Formula  Symmetry  Functional  Result  experiment
Ag₄Al₂La  I4/mmm  r2SCAN  G 33.4 GPa; modulus of elasticity in tension 89.5 GPa; transverse contraction ratio 0.34; mass density 7.68 g cm⁻³; incompressibility K 93.6 GPa; A^U 0.83  -
ordered Ba₀.₂₅Ca₀.₇₅Se  P6₃/mmc  r²SCAN+rVV10  m*_DOS (electrons) 1.3 m0; effective density of states at the conduction band edge at 300 K 3.7e+19 cm⁻³; energy separation between the two lowest conduction bands 0.00 eV; hole effective mass mp* 0.54 m0; DOS effective mass m*_DOS (holes) 0.63 m0; valence band effective density of states Nv at 300 K 1.3e+19 cm⁻³  -
CaLa2Cu  P4mm  r2SCAN  Vzz(Ca) -0.44 ×10²¹ V/m²; EFG asymmetry parameter η at the Ca site 0.00; Ca quadrupolar coupling magnitude 0.430 MHz; highest pure quadrupole resonance frequency of calcium 0.092 MHz; Vzz(Cu) -0.98 ×10²¹ V/m²; EFG asymmetry parameter η at the Cu site 0.00  -
Ag₂Au₆In  C2/m  r2SCAN  interband ε2 at 0.5 eV 118; interband ε2 at 0.75 eV 43; interband ε2 at 1 eV 20; interband ε2 at 1.25 eV 10; interband ε2 at 1.5 eV 6.1; interband ε2 at 2 eV 4.0  -
AcO₆RuZr  P312  HSE06  calculated bandgap 2.9 eV  -
Ge₃Te₄  R3̄m  r²SCAN+rVV10  elastic stiffness constant C11 58.0 GPa; elastic stiffness constant C12 48.4 GPa; elastic stiffness constant C13 28.3 GPa; elastic stiffness constant C33 37.4 GPa; elastic stiffness constant C44 7.4 GPa; elastic stiffness constant C14 -1.2 GPa  -
lithium hydrogen sulfate  P2₁/c  r²SCAN+rVV10  average QTAIM atomic volume of Li 3.2 Å³; average QTAIM atomic volume of H 1.4 Å³; average QTAIM atomic volume of S 3.5 Å³; average QTAIM atomic volume of O 16.9 Å³  -
Cu₂S₄SnTl₂  Ibam  r2SCAN  E_form -0.4 eV atom⁻¹  -
B₄Ir₄RhY₂  Fmmm  r2SCAN  number of 2p electrons per boron atom in filled states 2.5; occupied B 2p band centre relative to EF -4.94 eV  -
Ge₂IrRhSr  P4/nmm  r2SCAN  ωp 3.61 eV; Fermi-surface rms average of vF 4.49 ×10⁵ m/s; resistivity–mean free path product (ρλ) 18.8 ×10⁻¹⁶ Ω m²; lowest plasma frequency ωp 1.72 eV; highest plasma frequency ωp in any direction 4.25 eV; resistivity × MFP along the best axis 13.9 ×10⁻¹⁶ Ω m²  -
alpha-tin monoselenide  Pnma  r²SCAN+rVV10 shifted to the HSE06 gap  refractive index along the a axis at 589 nm 5.21; refractive index for 589 nm light polarised parallel to the b-axis 5.38; nc(589 nm) 4.69  refractive index = 3.8 (at 589 nm), refractive index = 3.595 (extrapolated to infinite wavelength)
ordered In₀.₂₅Ga₀.₅Al₀.₂₅  Pmmm  r2SCAN  bulk modulus B 57 GPa  -
KPu2I6  P-31m  r²SCAN+U  average QTAIM atomic volume of K 24.4 Å³; average QTAIM atomic volume of Pu 24.6 Å³; average QTAIM atomic volume of I 57.6 Å³  -
Ag₅F₈Sr  I4̄m2  r2SCAN  number of 4d electrons per silver atom in filled states 9.8; occupied Ag 4d band centre relative to the VBM -1.64 eV; number of 2p electrons per fluorine atom in filled states 5.7; occupied F 2p band centre relative to the VBM -3.65 eV  -
Ra2Te3  P-1  r²SCAN+rVV10  m*_DOS (electrons) 1.2 m0; effective density of states at the conduction band edge at 300 K 3.5e+19 cm⁻³; energy separation between the two lowest conduction bands 1.07 eV; hole effective mass mp* 0.72 m0; DOS effective mass m*_DOS (holes) 1.5 m0; valence band effective density of states Nv at 300 K 4.4e+19 cm⁻³  -
AtH₃LiN  P2₁  r2SCAN  r2SCAN band gap before spin-orbit correction 3.83 eV  -